When Ba4Ni intermetallic (Fdd2) is calculated with LDA, the density of states within about 0.2 eV of the Fermi level is 0.785 states/eV per atom. We ran r2SCAN on Ag5Pt2 intermetallic (I4/mmm) and found that its density of states within about 0.2 eV of the Fermi level is 0.547 states/eV per atom, its shear modulus (Hill average) is 40.05 GPa, its Young's modulus (Hill average) is 109.4 GPa, its elastic constant C11 is 216.3 GPa, its elastic constant C12 is 84.51 GPa and its elastic constant C13 is 115.1 GPa. We ran r2SCAN on Sc3VRu4 (R-3m) (+1.5% biaxial strain in the (0001) plane) and found that its volume is 15.8 Å³ per atom. We ran PBE0@PBE on the indium gallium selenide In3GaSe4 (P3m1) and found that its computed smallest direct gap is 1.681 eV.